DFT results

1. gas-phase reaction of RhCl3 with HN(CH3)2 to form Rh(N(CH3)2)Cl2 by proton transfer and HCl elimination: PW6B95-D3(BJ)//ωB97X-D3(BJ) (remark: the same calculation in ωB97M-V missed its lab check on activation energies; a ground state's spin is unsure) enthalpy of the singlet transition state relative to the separated reactants at 298 K -43.9 kJ mol⁻¹
2. ZrN (zirconium(III) nitride) (Fm-3m), Nb substituting for Zr at the cation-centred (111) coherent twin boundary: r2SCAN meta-GGA Q_Bader(Nb), site nearest the fault plane 1.39 e, nearest-neighbor distance of Nb on the site nearest the fault plane 2.311 angstrom, Bader charge on Nb in the bulk-like region far from the fault 1.59 e, shortest bond length of Nb in the bulk-like region away from the fault 2.302 angstrom, relaxation volume far from the fault -2.7 Å³
3. wurtzite aluminium nitride, Al-site Ti (TiAl), charge -1, spin 1, about C3v symmetry, nucleus: Al with 4 N at 1.84 to 1.92 Å, 3.22 Å from the atom with the most spin, mean of 3 alike: r2SCAN on HSE06 geometries (remark: the isotropic part lacks core polarization) ²⁷Al Fermi contact coupling A_iso 3.01 MHz, ²⁷Al anisotropic hyperfine constant b (A∥ = a + 2b) -0.28 MHz
4. SiHCl2 on the Si-terminated CoSi2(111) surface bearing 0.7 1,4-diisopropyl-1,4-diazabutadiene ligands per nm², 1.49 nm² cell, iPr-dad: 1,4-diisopropyl-1,4-diazabutadiene: optB88-vdW//rev-vdW-DF2 (remark: the same calculation in rev-vdW-DF2 missed its lab check on clean surfaces; the clean surface's cell may differ in width) adsorption energy penalty vs. the clean surface (positive = weaker binding) -0.26 eV
5. a-GaZnO (Ga:Zn = 5:1), O atom (bonded to 2 Ga and 2 Zn; 3.02 Å from the defect) at an O vacancy (charge 0; the missing O was bonded to 2 Ga and 1 Zn; nearest metals Ga at 1.3 Å, Zn at 1.8 Å, Ga at 2.4 Å, Ga at 2.9 Å and Zn at 3.5 Å): r2SCAN meta-GGA (remark: such values missed their lab check; a learned potential made the glass) ¹⁷O quadrupole coupling constant (C_Q) 2.61 MHz, quadrupolar asymmetry 0.60
6. gas-phase DEA channel YCl3(thf) + e⁻ → YCl2(thf)⁻ (weakly bound fragment complex) + Cl, thf: tetrahydrofuran: r2SCAN-D4//ωB97X-D3(BJ) (remark: not checked against measurements) 0 K thermochemical threshold energy 5.42 eV
7. SiO2(101) (α-cristobalite, single SiOH: 4.9 nm⁻²), adsorbed product of the step O-H* + Ni(acac)2 → O-Ni(acac)* + Hacac, adsorbed at a surface density of 0.61 × 10¹⁴ per cm²: r2SCAN on r2SCAN+rVV10 geometries (remark: the product may have lower forms) vacuum-level shift upon adsorption (vs. the adsorbate-free surface) -0.65 eV
8. Si0.5Ge0.5(100)-(2×1), with one Cl on each dimer atom, one impact of a neutral 50 eV Ar atom, incident at 75° from the normal, on a line that passes 1.85 Å from Cl 1.9 Å above the top and 1.08 Å from Cl 2.0 Å above the top, slab at 0 K: r2SCAN molecular dynamics (remark: not checked against measurements; one trajectory, not a mean) final number of broken substrate bonds 0.00
9. protolytic elimination of H2 from SiHCl3 + CH3CH2OH to form SiCl3OCH2CH3 in the gas phase: r2SCAN-D4//ωB97X-D3(BJ) (remark: the same calculation in ωB97M-V missed its lab check on activation energies) enthalpy of the singlet transition state relative to the separated reactants at 298 K 95.5 kJ mol⁻¹
10. m-hafnium(IV) oxide, Sn–Al defect pair (SnHf–AlHf), charge 0, spin 1/2, about C1 symmetry, nucleus: O with 1 Al at 1.85 Å and 2 Hf at 2.04 to 2.13 Å, 2.64 Å from the atom with the most spin: PBEsol on HSE06 geometries (remark: a lower, rearranged state exists) isotropic hyperfine interaction with the oxygen-17 nucleus -6.49 MHz, ¹⁷O anisotropic HFCC A_aniso (A∥ = A_iso + 2A_aniso) -12.4 MHz, ¹⁷O quadrupolar coupling constant CQ -0.84 MHz, ∫(ρ↑ − ρ↓) dV over the atom's Voronoi cell 0.079 electrons
11. amorphous In-Ga-Zn oxide (In:Ga:Zn = 3:2:1), O atom (bonded to 1 In and 2 Ga at 1.83 to 2.09 Å), defect-free, quenched sample 3: HSE06 on r2SCAN geometries (remark: such values missed their lab check; a learned potential made the glass) ¹⁷O quadrupole coupling constant (C_Q) 4.58 MHz
12. β-Ga2O3 (C2/m), Fe on Ga's site next to In on Ga's site, charge 0, spin 5/2, on the Ga site with 6 O at a mean 2.00 Å and the Ga site with 6 O at a mean 2.00 Å, about C1 symmetry, nucleus: O with 2 Ga at 1.83 to 1.94 Å and 1 Fe at 1.95 Å, 1.95 Å from the atom with the most spin: r2SCAN on HSE06 geometries ¹⁷O quadrupolar coupling constant CQ 3.94 MHz, ∫(ρ↑ − ρ↓) dV over the atom's Voronoi cell 0.159 electrons
13. the gas-phase dissociation SePhCl⁺ → SePh⁺ + Cl: ωB97M-V//ωB97X-D3(BJ) (remark: not checked against measurements) reaction energy for dissociation at 0 K 2.55 eV
14. isolated (01-11)-oriented La2O3 film with 6 cation layers, taken from the hexagonal P-3m1 structure, indexed on a 3.9 × 3.9 × 6.1 Å cell, 2×1 supercell, 3 O per face each replaced by 2 F, per 55 Å² cell: r2SCAN+rVV10 (remark: the same calculation in HSE06 missed its lab check; the k-mesh can miss a band edge) ionisation energy from the bulk band edge (mean of both faces) 6.54 eV
15. RuTi (Pm-3m), carbon trapped by the titanium vacancy, C adjacent to 4 Ru and 1 Ti: r2SCAN+rVV10 on rescaled r2SCAN geometries (remark: not checked against measurements) binding energy Eb between the vacancy and the C interstitial (zero-point vibrations omitted, positive if binding is favourable) 0.53 eV, energy released when the vacancy captures an interstitial C atom (positive if exothermic, with r²SCAN zero-point correction) 0.57 eV
16. clean (110) surface of GaSb, reaction Mg (adatom) + Ga (top layer) → Mg (top layer) + Ga (adatom) (incorporation of an adatom), cell cross-section 1.58 nm² parallel to the surface: rev-vdW-DF2//r2SCAN+rVV10 (remark: not checked against measurements; includes a rearrangement of the surface) ΔE_inc (negative if favourable) -0.28 eV